Within B3LYP-D4/C-PCM, the first intermediate in the aqueous cleavage of the Si-N bond of Si(NHSiH3)2F-NHSiH3 (a cluster model of silicon nitride) by OH⁻ with N(CH3)4⁺ (3 further explicit waters, etchant at 1 mol/L, its parts already together, associative path; at this point: adduct) is found to have a Si–N distance to the leaving group of 1.767 Å, a new-bond length d(Si–O) of 1.772 Å and an entering group–reaction centre–leaving group bond angle of 94 degrees.
Within ωB97M-V/C-PCM//B3LYP-D4, the tin silicate model compound Si(OH)3-OSn(OH)3 undergoing H3PO4-facilitated Si–O hydrolysis in water (3 additional explicit water molecules, 1 M etchant, associative pathway, not the lowest path found) (remark: this method missed its lab check; the metal has fewer neighbors than in many solids, so may react far more easily than its film; the metal may hold too few waters; forms with a further bridge, which can be much lower, were left out) is found to have an activation free energy at 25 °C (largest rise from the reactants or any earlier minimum) of 59.1 kJ mol⁻¹.
Within r2SCAN+rVV10, Ta(NMe2)5 adsorbed on amorphous Al2O3 with 7.2 F per nm² (non-dissociative adsorption, θ = 0.45 nm⁻²) (remark: partly dissociated, with a bond stretched by over 18%; one small patch, and a learned potential made the glass; the surface is metastable, as it has a lower form; a bond of the surface opens) is found to have an adsorbate net charge from Bader analysis of 0.08 e and a shift in the local vacuum level above the surface upon adsorption of -1.34 eV.
Within PBEsol, Dy-substituted wurtzite GaN (33.3% cation-site substitution) (fully relaxed Ga32Dy16N48 supercell, one special quasi-random structure) (remark: not checked against measurements) is found to have a clamped static relative permittivity perpendicular to the c axis of 12.00 and a c-axis static dielectric constant, strain-clamped of 15.21.
BCl3 adsorbate on bixbyite In2O3(111) bearing 3.4 bridging F per nm² from fluorination (non-dissociative adsorption, θ = 0.56 nm⁻²) was studied in HSE06-D3//r2SCAN+rVV10 (remark: not checked against measurements), where its energy of adsorption, negative when adsorption is favorable equals -2.34 eV.
Within transition-state theory on optB88-vdW//r2SCAN+rVV10, the reaction [C2H3O2]* + Ru(EtCp)(NC4H4) → EtCp* + [C2H3O2]Ru(NC4H4) (Ru(EtCp)(NC4H4) = (ethylcyclopentadienyl)(pyrrolyl)ruthenium) at a full inhibitor layer of acetic acid (bound by AcOH + OH* → C2H3O2* + H2O; 3.4 per nm²) on amorphous SiO2 with 4.1×10¹⁴ OH/cm² (in-plane cell area 1.45 nm², pressure of the gas 10 Pa) (remark: not checked against measurements; a higher saddle may lie on the way; from a constrained structure, not a true saddle; one patch of a glass that a learned potential made; the slab has a lower form; with estimated vibrations) is found to have a log10 of the rate constant from the adsorbed state in s⁻¹ at 250 °C of -13.6.
Within harmonic transition-state theory on optB88-vdW//rev-vdW-DF2, the reaction Ru(dmbd)(CO)* → Ru(dmbd)* + CO* on Al-terminated RuAl(100) (dmbd: 2,3-dimethylbutadiene) (remark: the same calculation in rev-vdW-DF2 missed its lab check on barriers) is found to have a log₁₀ of the forward rate constant kf (s⁻¹) at 200 °C of -6.8, a log₁₀ of the forward rate constant kf (s⁻¹) at 300 °C of -3.3, a log₁₀ of the forward rate constant kf (s⁻¹) at 400 °C of -0.9 and a log₁₀(k_−1/s⁻¹), reverse step, per site with θ = 1 for each reacting adsorbate, T = 300 °C of 7.9.
Within r2SCAN + defect scattering theory, Ni at the Al position (Ni_Al) in tetragonal intermetallic Ru2Al3 (space group I4/mmm) (4e sublattice of Al) (remark: not checked against measurements; it's magnetic in only some functionals) is found to have a Tr(Δρ0)/(3c) (c → 0) of 24.0 μΩ cm per at.%, a Δρ0,a/c in the dilute limit of 7.51 μΩ cm per at.% and a dilute-limit defect resistivity per at.% for current along c of 57.0 μΩ cm per at.%.
gaseous MoCp(OMe) (name: (cyclopentadienyl)(methoxo)molybdenum) was studied in ωB97M-V//ωB97X-D3(BJ) (remark: not checked against measurements), where its vertical ionisation energy (VIE) equals 6.19 eV, its adiabatic ionization energy equals 6.01 eV, its vertical EA equals 0.33 eV, its adiabatic electron affinity (EA_a) equals 0.41 eV and its VDE (anion) equals 0.38 eV.
Within detailed balance with unit sticking on rev-vdW-DF2, SiCl3I on Si-terminated TiSi(210) (b < c < a setting) (remark: this method missed its lab check on binding energies) is found to have a desorption rate constant at 200 °C, log10(k/s⁻¹) of 8.3, a desorption rate constant at 300 °C, log10(k/s⁻¹) of 9.7 and a desorption rate constant at 400 °C, log10(k/s⁻¹) of 10.6.
the isolated neutral Pd–Cd diatomic system (lowest-energy electronic solution found, classical scattering integral over the repulsive part of the pair potential, energy as ECM) was studied in scalar-relativistic r2SCAN (remark: not checked against measurements), where its transport cross section at 100 eV equals 5.25 Å², its transport cross section at 300 eV equals 3.37 Å², its transport cross section at 1000 eV equals 1.88 Å² and its transport cross section at 3000 eV equals 1.04 Å².
The reaction BH2* → BH* + H* (decomposition of an adsorbed fragment; the group's H moves to a surface C atom that is two bonds from its site) at two neighbouring top atoms (C-BH2 and bare C) on otherwise H-saturated 4H-SiC(000-1) (A = 0.98 nm² per surface cell) was studied in rev-vdW-DF2//r2SCAN+rVV10 (remark: r2SCAN+rVV10 missed its lab check on barriers), where its reaction barrier equals 1.01 eV and its reverse activation barrier Ea(rev) equals 1.02 eV.